Computed values

* YPdZn (Pnma): DFT-r2SCAN nearest neighbours (Pd–Zn) 2.64 Å, nearest neighbours (Y–Pd) 2.88 Å
* La₅NiGa₂ (Pbam): DFT-r2SCAN nearest neighbours (La–Ni) 2.70 Å, nearest neighbours (La–Ga) 3.20 Å
* Cs₂VAs₂ (Ibam): r²SCAN+rVV10 nearest neighbours (V–As) 2.42 Å, nearest neighbours (Cs–As) 3.59 Å
* BaAu₂As₂ (C2/m): DFT-r2SCAN nearest neighbours (Au–As) 2.51 Å, nearest neighbours (Ba–Au) 3.34 Å
* Sc₂Mn₂Ga₂C (C2/m): DFT-r2SCAN nearest neighbours (Mn–C) 1.91 Å, nearest neighbours (Sc–C) 2.32 Å, nearest neighbours (Ga–Ga) 2.46 Å
* Y₂MnNi₃P₄ (P-4m2): DFT-r2SCAN nearest neighbours (Ni–P) 2.25 Å, nearest neighbours (Mn–P) 2.37 Å, nearest neighbours (Y–P) 2.97 Å
* Sr3Cu11 (Immm): DFT-r2SCAN nearest neighbours (Cu–Cu) 2.42 Å, nearest neighbours (Sr–Cu) 2.93 Å
* K₃Cu₂PuCl₉ (C2/m): r²SCAN+U+rVV10 nearest neighbours (Cu–Cl) 2.36 Å, nearest neighbours (Pu–Cl) 2.62 Å, nearest neighbours (K–Cl) 3.14 Å
* In₈Sb (I4/mmm): DFT-r2SCAN nearest neighbours (In–In) 3.11 Å, nearest neighbours (In–Sb) 3.14 Å
* NaLiNb₂Te₄ (P-3m1): DFT-r2SCAN nearest neighbours (Nb–Te) 2.82 Å, nearest neighbours (Li–Te) 2.91 Å, nearest neighbours (Na–Te) 3.16 Å
* Rh4Sn3Bi (Pm): DFT-r2SCAN nearest neighbours (Rh–Sn) 2.64 Å, nearest neighbours (Rh–Bi) 2.69 Å
* Ca₃Mg₇Ir₄ (C2/m): DFT-r2SCAN nearest neighbours (Mg–Ir) 2.60 Å, nearest neighbours (Ca–Ir) 2.97 Å